Computed values

formula	case	method	remark	mean length of the Sc atom's bonds to the host (in the top layer) [Å]
clean AlN(11-20)	reaction Sc (adatom) + Al (top layer) → Sc (top layer) + Al (adatom) (incorporation of an adatom), 1.07 nm² cell	r2SCAN+rVV10	includes a rearrangement of the surface	2.06